Computed values

formula, space group, system, expt., method, remark, result
SrMgSe2, P4/mmm, "(110) surface, 14.8 Å film", -, revTPSS, -, E_vac − E_CBM 3.19 eV
orthorhombic CdMgZn2Se2Te2, Cmm2, -, -, r²SCAN, doubtful: it includes the strain energy of another functional's geometry, E_form -0.79 eV/atom
trigonal Al2InGa3Sb6, P31m, "Si_Ga, sublattice concentration 1/9", -, GGA-PBEsol, -, calculated highest occupied to lowest unoccupied eigenvalue gap 0.000 eV
(11-20)-oriented hexagonal NbMoB4 surface, P6/mmm, 7.7 Å thick film, -, GGA-PBEsol, -, work function Φ 4.99 eV
wurtzite CdO, P63mc, -, CdO (Fm-3m): optical gap = 2.5 eV, PBE+D2, -, calculated energy gap 0.00 eV
vacancy-ordered double perovskite Cs2PbCl6, Fm-3m, "(110) surface, 11.5 Å film", -, GGA-PBE, -, E_vac − E_VBM 7.25 eV
(001)-oriented B32 NaTl surface, -, 9.6 Å thick film, -, GGA-PBE, -, surface energy per unit area 0.35 J/m²
monoclinic Bi4I3Br, Cm, "Pb_Bi (site 3 of 4), sublattice concentration 1/12", -, BLYP+D3, doubtful, net magnetic moment of the simulation cell (spin only) 0.499 μ_B; max. atomic spin moment ms 0.186 μ_B